GaB5N3P3 (No. 156) by r²SCAN+D3(BJ) → E_f -0.32 eV/atom
Bi2Pd3Te2 (No. 166) by DFT (PBE) (remark: doubtful: it includes the strain energy of another functional's geometry) → E_f -0.23 eV/atom
HfWS3Te (No. 156) by PBE+D3(BJ) → E_f -0.83 eV/atom
Nb2LuLaO8 (No. 5) by WC (remark: doubtful: it includes the strain energy of another functional's geometry) → E_f -3.20 eV/atom
4H-silicon carbide (No. 186), input structure in space group P63mc by PW91 → E_f -0.26 eV/atom; vs expt.: formation enthalpy -66.6 kJ/mol (4H)
SrSnTi2S6 (P4/mmm) by MACE-MPA-0 (machine-learned potential) → E_f -1.09 eV/atom
Ga3InN2As2 (No. 38) by PET-OMat-S (machine-learned potential) → E_f -0.05 eV/atom
Ti2ZrPb3O9 (No. 99) by DFT (PBE) → E_f -2.38 eV/atom
cubic barium titanate by DFT-LDA (remark: doubtful: it includes the strain energy of another functional's geometry) → E_f -3.51 eV/atom; vs expt.: BaTiO3 (P4mm): formation enthalpy -1659.8 kJ/mol (298 K)
AlGa3Sb4 (No. 156) by r²SCAN+SOC (remark: doubtful: it includes the strain energy of another functional's geometry) → E_f -0.22 eV/atom
IrYKO4 (No. 107) by DFT (PBE) (remark: doubtful: it includes the strain energy of another functional's geometry) → E_f -1.74 eV/atom
Ti2HfBa3O9 (No. 25) by r2SCAN meta-GGA → E_f -3.54 eV/atom
Mn2Rb3O4 (No. 63) by PBE+U → E_f -1.70 eV/atom
Pd2Pt2Si3Ge (No. 6) by MS2 (remark: doubtful: it includes the strain energy of another functional's geometry) → E_f -0.50 eV/atom
Hf2PbSrO6 (No. 123) by SevenNet-0+D3(BJ) (machine-learned potential) → E_f -3.07 eV/atom
Mo2HfN3 (No. 12), ordering with C2/m symmetry, 50% of pairs unlike by DFT (PBE) (remark: doubtful: it includes the strain energy of another functional's geometry) → E_f -0.83 eV/atom